Computed values

Crystal; Space group; Case; Method; Result; measured
molybdenum dinitride; P-6m2, no. 187; (0001)-plane biaxial strain: -1%; r²SCAN; "lattice parameter a 2.880 angstrom; c 3.896 angstrom; volumetric mass density 7.353 g cm⁻³; ⟨d_NN⟩ 1.622 angstrom; minimum first-shell distance around Mo 2.082 angstrom; longest Mo bond length in the first coordination shell 2.082 angstrom"; -
CdZn3S4; P3m1, no. 156; -; r²SCAN; "lattice parameter a 3.880 angstrom; c 12.85 angstrom; volumetric mass density 4.332 g cm⁻³; ⟨d_NN⟩ 2.354 angstrom"; -
Sr2H2O2ClBr; P3m1, no. 156; -; HSE06; "lattice parameter a 4.178 angstrom; c 10.35 angstrom; volumetric mass density 3.445 g cm⁻³; ⟨d_NN⟩ 1.830 angstrom"; -
HfZrMoRh; P4mm, no. 99; -; r²SCAN; "lattice parameter a 3.290 angstrom; c 6.595 angstrom; volumetric mass density 10.90 g cm⁻³; ⟨d_NN⟩ 2.844 angstrom"; -
Sr2HFCl2; P-4m2, no. 115; -; r²SCAN; "lattice parameter a 4.120 angstrom; c 6.955 angstrom; volumetric mass density 3.744 g cm⁻³; ⟨d_NN⟩ 2.691 angstrom"; -
wurtzite InAs; P63mc; -3% biaxial strain in the (0001) plane; r²SCAN; "lattice parameter a 4.182 angstrom; c 7.199 angstrom; volumetric mass density 5.779 g cm⁻³; ⟨d_NN⟩ 2.599 angstrom; minimum first-shell distance around In 2.599 angstrom; longest In bond length in the first coordination shell 2.638 angstrom"; "unstrained InAs (F-43m): density = 5.67 g/cm³; unstrained InAs (wurtzite, P63mc): a = 4.274 Å"
V2Mn; I4/mmm, no. 139; (110)-plane biaxial strain: -0.5%; r²SCAN; "lattice parameter a 2.873 angstrom; c 8.765 angstrom; volumetric mass density 7.197 g cm⁻³; ⟨d_NN⟩ 2.462 angstrom; minimum first-shell distance around Mn 2.462 angstrom; longest Mn bond length in the first coordination shell 2.478 angstrom"; -
Rh2InSn; P4/mmm; -; r²SCAN; "lattice parameter a 4.365 angstrom; c 3.498 angstrom; volumetric mass density 10.95 g cm⁻³; ⟨d_NN⟩ 2.797 angstrom"; -
RbNaS; P4/nmm, no. 129; ε_[001] = +0.5%, uniaxial; PBEsol; "lattice parameter a 4.642 angstrom; c 7.579 angstrom; volumetric mass density 2.857 g cm⁻³; ⟨d_NN⟩ 2.982 angstrom; minimum first-shell distance around Rb 3.328 angstrom; longest Rb bond length in the first coordination shell 3.537 angstrom"; unstrained RbNaS (anti-PbFCl, P4/nmm): a = 4.711, c = 7.56 Å
CaIrSn; P4/nmm; -; r²SCAN; "lattice parameter a 4.424 angstrom; c 7.090 angstrom; volumetric mass density 8.402 g cm⁻³; ⟨d_NN⟩ 2.823 angstrom; minimum first-shell distance around Ir 2.686 angstrom; longest Ir bond length in the first coordination shell 2.686 angstrom"; -
Be2Zn2STe3; P-4m2, no. 115; -; r²SCAN; "lattice parameter a 4.027 angstrom; c 11.45 angstrom; volumetric mass density 5.039 g cm⁻³; ⟨d_NN⟩ 2.438 angstrom"; -
ScPt2Zn3; P6/mmm, no. 191; (0001)-plane biaxial strain: -0.5%; r²SCAN; "lattice parameter a 5.077 angstrom; c 4.302 angstrom; volumetric mass density 10.91 g cm⁻³; ⟨d_NN⟩ 2.626 angstrom; minimum first-shell distance around Sc 2.931 angstrom; longest Sc bond length in the first coordination shell 2.931 angstrom"; -